DFT results

When a single Co adatom on the Cu(111) surface whose outermost layer is one-quarter Mn is calculated with RPBE (remark: the same calculation in r2SCAN+rVV10 missed its lab check on metal adatoms; the added element's arrangement is assumed), the adsorption energy relative to the free atom (negative = bound) is -2.577 eV. When a single Mo adatom on single-layer WSe₂ with its in-plane lattice constant expanded by 1.5% in both directions is calculated with HSE06+D3(BJ)//r2SCAN+rVV10 (remark: the same calculation in r2SCAN+rVV10 missed its lab check on metal adatoms), the adsorption energy relative to the free atom (negative = bound) is -1.026 eV. When a Ge monomer on Ir(100) is calculated with PBEsol (remark: not checked against measurements), the adsorption energy relative to the free atom (negative = bound) is -6.472 eV. When a single Co adatom on the Ru(0001) surface whose outermost layer is one-quarter Ti is calculated with RPBE (remark: the same calculation in r2SCAN+rVV10 missed its lab check on metal adatoms; the added element's arrangement is assumed), the adsorption energy relative to the free atom (negative = bound) is -3.855 eV. We ran RPBE on a single Fe adatom on Rh(111) (remark: the same calculation in r2SCAN+rVV10 missed its lab check on metal adatoms) and found that its adsorption energy relative to the free atom (negative = bound) is -3.566 eV. When a single W adatom on Os(0001) is calculated with r2SCAN+rVV10 (remark: this method missed its lab check on metal adatoms), the adsorption energy relative to the free atom (negative = bound) is -7.016 eV. When a single Mg atom adsorbed on monolayer MoSe₂ is calculated with rev-vdW-DF2 (remark: the same calculation in r2SCAN+rVV10 missed its lab check on metal adatoms), the adsorption energy relative to the free atom (negative = bound) is -0.360 eV. We ran rev-vdW-DF2 on a single P adatom on monolayer 1T-PtSe2 (remark: not checked against measurements; the adatom is metastable, as it's lower once it enters or rearranges the surface) and found that its adsorption energy relative to the free atom (negative = bound) is -2.057 eV. We ran r2SCAN+rVV10 on a Zr monomer on Au(100) (remark: this method missed its lab check on metal adatoms; the adatom is metastable, as it's lower once it enters or rearranges the surface) and found that its adsorption energy relative to the free atom (negative = bound) is -5.651 eV. We ran PBEsol on one Mn adatom on graphene stretched biaxially by 1.5% (remark: the same calculation in r2SCAN+rVV10 missed its lab check on metal adatoms; a closer site of lower spin may have been missed) and found that its adsorption energy relative to the free atom (negative = bound) is -0.590 eV. We ran r2SCAN+rVV10 on a single Ni adatom on bare α-Al2O3(0001) (remark: this method missed its lab check on metal adatoms; functionals disagree on its spin) and found that its adsorption energy relative to the free atom (negative = bound) is -2.034 eV. When a single bismuth adatom on the bare NiSi(010) surface indexed in the Pnma setting with b as the smallest lattice parameter is calculated with RPBE (remark: the same calculation in r2SCAN+rVV10 missed its lab check on metal adatoms; the thin slab distorts; the surface is metastable, as it has a lower form), the adsorption energy relative to the free atom (negative = bound) is -2.943 eV. We ran PBEsol on a single oxygen adatom supported on monolayer PtS₂ in the 1T phase (remark: not checked against measurements) and found that its adsorption energy relative to the free atom (negative = bound) is -4.435 eV. We ran r2SCAN+rVV10 on an Ag monomer on Al(100) (remark: this method missed its lab check on metal adatoms) and found that its adsorption energy relative to the free atom (negative = bound) is -2.911 eV. When a single Co adatom on the Ta(110) surface whose outermost layer is one-quarter Ru is calculated with PBEsol (remark: the same calculation in r2SCAN+rVV10 missed its lab check on metal adatoms; the added element's arrangement is assumed), the adsorption energy relative to the free atom (negative = bound) is -5.220 eV. We ran r2SCAN+rVV10 on a single Co adatom on bare rutile TiO2(110) (remark: this method missed its lab check on metal adatoms; the adatom is metastable, as it's lower once it enters or rearranges the surface; may depend on the cell and k-mesh; depends on the slab's thickness) and found that its adsorption energy relative to the free atom (negative = bound) is -2.850 eV. We ran RPBE on a single adsorbed titanium atom on (0001)-oriented cobalt strained 3% in biaxial tension (remark: the same calculation in r2SCAN+rVV10 missed its lab check on metal adatoms) and found that its adsorption energy relative to the free atom (negative = bound) is -4.809 eV. When a N monomer on W(100) is calculated with r2SCAN+rVV10 (remark: not checked against measurements; the program warned about an electronic state; the slab's magnetism may be an artefact), the adsorption energy relative to the free atom (negative = bound) is -7.275 eV. We ran r2SCAN+rVV10 on a H monomer on Ag(100) (remark: not checked against measurements) and found that its adsorption energy relative to the free atom (negative = bound) is -2.137 eV. We ran PBEsol on a single P adatom on monolayer 1T-HfS2 (remark: not checked against measurements) and found that its adsorption energy relative to the free atom (negative = bound) is -1.678 eV. When a single Ge adatom on Si(111), with one F on each top Si atom is calculated with PBEsol (remark: not checked against measurements; the adatom is metastable, as it's lower once it enters or rearranges the surface; an idealized termination), the adsorption energy relative to the free atom (negative = bound) is -1.212 eV. When a single Ti adatom on Mo(211) is calculated with PBEsol (remark: the same calculation in r2SCAN+rVV10 missed its lab check on metal adatoms), the adsorption energy relative to the free atom (negative = bound) is -6.117 eV. We ran r2SCAN+rVV10 on a single Nb atom adsorbed on monolayer WS₂ (remark: this method missed its lab check on metal adatoms; the adatom is metastable, as it's lower once it enters or rearranges the surface) and found that its adsorption energy relative to the free atom (negative = bound) is -2.049 eV.